HSE06+D3(BJ) predicts that the MgZn3S3Se (010) surface (Cm) (9.7 Å thin film) has an EA of 3.04 eV.
HSE06@PBE predicts that the (010) surface of Ga5As4Sb (Imm2) (10.2 Å film) has an EA of 4.01 eV.
PBE+D3(BJ) predicts that a sheet of Bi3SbTe6 (Pm) (2 layers) (remark: doubtful) has an EA of 4.37 eV.
HSE06@PBE predicts that a freestanding sheet of PtO2 (P63mc) (1L) has an EA of 4.95 eV.
GGA-PBEsol gives a (100) slab of stishovite (SiO2) (P42/mnm) (10.5 Å thin film) an EA of 4.03 eV. As measured, SiO2 (phase not stated) has an electron affinity of 0.9 eV.
BLYP predicts that the ScAlN2 (001) surface (I41/amd) (8.3 Å thin film) has an EA of 2.08 eV.
PBE+D3(BJ) predicts that a freestanding sheet of ZrAsBr (P3m1) (number of layers: 2) (remark: doubtful) has an EA of 5.03 eV.
GGA-PBEsol predicts that the Zn5S3Se2 (11-20) surface (R3m) (3.9 Å thin film) has an EA of 3.20 eV.